At the GGA-PBEsol level, Y2Ni2Te [P-6m2] shows a lowest Γ-point phonon frequency excluding acoustic modes (imaginary reported as negative) of 86.39 cm⁻¹.
At the GGA-PBEsol level, CaZrH6 [Fm-3m, #225] shows a lowest Γ-point phonon frequency excluding acoustic modes (imaginary reported as negative) of -591.3 cm⁻¹, an orientationally averaged electronic relative permittivity εr,∞ of 3.468, a n∞ (orientational average) of 1.862 and an extraordinary minus ordinary refractive index of 0.000.
According to DFT-LDA, SnCdS2 [R-3m, #166] has a lowest Γ-point phonon frequency excluding acoustic modes (imaginary reported as negative) of 72.91 cm⁻¹.
At the DFT-LDA level, Rb2ZnO2 [I4/mmm] shows a lowest Γ-point phonon frequency excluding acoustic modes (imaginary reported as negative) of 47.38 cm⁻¹.